Simulation summary

When Al randomly substituted for Ni in cubic nickel monoaluminide (space group Pm3̄m) (11.8 defects per 100 lattice sites, i.e. 24% of the Ni sublattice, static lattice, directionally averaged) is calculated with PBEsol + Kubo-Greenwood (remark: not checked against measurements; a cell changed shape, which a film might not allow), the electrical resistivity in the T → 0 limit is 42.4 μΩ·cm and the ρ_res/c (c = defect concentration) is 3.6 μΩ cm per % of sites. We ran PBEsol + Kubo-Greenwood on chemical (antisite) disorder in cubic IrAl (space group Pm3̄m) (degree of long-range order η = 0.75, 1 for perfect order, 0 for a random alloy, no lattice vibrations, isotropic average) (remark: not checked against measurements; spin-orbit coupling, which is left out, would probably raise it; a cell changed shape, which a film might not allow) and found that its electrical resistivity in the T → 0 limit is 217 μΩ·cm.